We ran hybrid DFT (HSE06) on rhombohedral ThCaP2 (space group R-3m, rhombohedral) and found that its calculated minimum direct energy gap is 1.28 eV.